- HgYCsSe<sub>3</sub> (1 1 0) [Cmcm], 12.2 Å film: PET-MAD-S 1.6 (machine-learned potential) surface energy γ 0.33 J m⁻²
- β-Ge3N4 [P63/m], (0001) surface, 7.7 Å film: PET-OMat-S (machine-learned potential) surface energy γ 1.95 J m⁻²
- In2O3 [Pbcn], (010) surface, 11.2 Å film: vdW-DF-cx (remark: doubtful: it includes the strain energy of another functional's geometry) surface energy γ 1.60 J m⁻²
- lithium indium oxide (LiInO<sub>2</sub>) [I4<sub>1</sub>/amd], (1 0 0)-oriented surface, 6.5 Å film: PBE+rVV10L (remark: doubtful: it includes the strain energy of another functional's geometry) surface energy γ 0.82 J m⁻²
- ZnCdMg<sub>2</sub>O<sub>4</sub> (0 1 0) [Cm], 6.7 Å film: r2SCAN (remark: doubtful: it includes the strain energy of another functional's geometry) surface energy γ 1.15 J m⁻²
- AgAu (10-10) [R-3m], 5.9 Å film: MACE-MPA-0 (machine-learned potential) surface energy γ 0.80 J m⁻²
- Sn<sub>3</sub>SeTe<sub>2</sub> (10-10) [P-3m1], 15.1 Å film: PBEsol surface energy γ 0.40 J m⁻²
- hexagonal close-packed strontium (10-10), 7.2 Å film: optB86b-vdW (remark: doubtful: it includes the strain energy of another functional's geometry) surface energy γ 0.42 J m⁻²
- zinc-blende GaP [F-43m], (110) surface, 9.7 Å film: PBE surface energy γ 0.75 J m⁻²; vs measured: surface energy 0.94 J/m² ((110) face, fracture energy, fracture experiments)
- AlInO<sub>3</sub> (11-20) [R3c], 5.2 Å film: PBEsol surface energy γ 1.28 J m⁻²
- TaC [F-43m], (110) surface, 8.5 Å film: r²SCAN+SOC (remark: doubtful: it includes the strain energy of another functional's geometry) surface energy γ 2.37 J m⁻²; vs measured: TaC (phase not stated): mean surface energy 1.29 J/m² (1373 K)
- L12 Cu<sub>3</sub>Al (1 1 1), 8.5 Å film: PBEsol (remark: doubtful: it includes the strain energy of another functional's geometry) surface energy γ 1.53 J m⁻²
- WTaGe<sub>4</sub> (1 0 0) [Cmmm], 4.7 Å film: WC (remark: doubtful: it includes the strain energy of another functional's geometry) surface energy γ 1.78 J m⁻²
- L12 Pb<sub>3</sub>Na (1 1 1), 16.8 Å film: r2SCAN surface energy γ 0.35 J m⁻²
- fcc elemental silver (1 1 1), 4.8 Å film: MEAM (force field) surface energy γ 0.82 J m⁻²; vs measured: Ag (Fm-3m): mean surface energy 1.14 J/m² (crystal-vapor)
- NaInTe2 [I4/mcm], (101) surface, 10.8 Å film: MACE-MPA-0 (machine-learned potential) surface energy γ 0.31 J m⁻²
- InBP<sub>2</sub> (11-20) [R3m], 9.1 Å film: PBEsol surface energy γ 0.18 J m⁻²
- rock-salt PbSe [Fm-3m], (001) surface, 15.6 Å film: LDA surface energy γ 0.33 J m⁻²
- Sb3N5 [Cmcm], (001) surface, 5.2 Å film: SevenNet-l3i5 (machine-learned potential) surface energy γ 1.51 J m⁻²
- GaInSb<sub>2</sub> (11-20) [P3m1], 9.1 Å film: PET-OMat-S+D3(BJ) (machine-learned potential) surface energy γ 0.52 J m⁻²
- quartz-type germania (0001), 5.8 Å film: LDA (remark: doubtful: it includes the strain energy of another functional's geometry) surface energy γ 1.78 J m⁻²
- PaSO (1 1 0) [F-43m], 4.2 Å film: PBEsol surface energy γ -0.09 J m⁻²
- MoZrP<sub>2</sub> (11-20) [P-6m2], 6.6 Å film: PET-OMAD-S (machine-learned potential) surface energy γ 2.19 J m⁻²
- Sc2V [P-6m2], (11-20) surface, 11.7 Å film: PBE (remark: doubtful: it includes the strain energy of another functional's geometry) surface energy γ 1.54 J m⁻²
- TaNb3 [Fm-3m], (110) surface, 11.6 Å film: PBEsol surface energy γ 2.39 J m⁻²
- 3C-aluminum nitride (1 1 0), 6.2 Å film: WC (remark: doubtful: it includes the strain energy of another functional's geometry) surface energy γ 2.45 J m⁻²
- Pb<sub>5</sub>S<sub>4</sub>Se (1 0 0) [Immm], 8.6 Å film: PET-OMAD-S (machine-learned potential) surface energy γ 0.34 J m⁻²
- FeSi-type osmium monosilicide (0 0 1), 4.7 Å film: r2SCAN (remark: doubtful: it includes the strain energy of another functional's geometry) surface energy γ 2.68 J m⁻²
- FeNi2 [I4/mmm], (110) surface, 3.6 Å film: PBE surface energy γ 2.22 J m⁻²
- CdCa<sub>3</sub>O<sub>4</sub> (1 1 0) [P4/mmm], 9.5 Å film: SevenNet-l3i5 (machine-learned potential) surface energy γ 0.60 J m⁻²
- Ga<sub>3</sub>PAsSb (11-20) [P3m1], 8.2 Å film: PBEsol (remark: doubtful: it includes the strain energy of another functional's geometry) surface energy γ 0.61 J m⁻²
- AlSc<sub>3</sub>N<sub>4</sub> (0 1 0) [C2/m], 6.2 Å film: PET-MAD-S 1.6 (machine-learned potential) surface energy γ 2.68 J m⁻²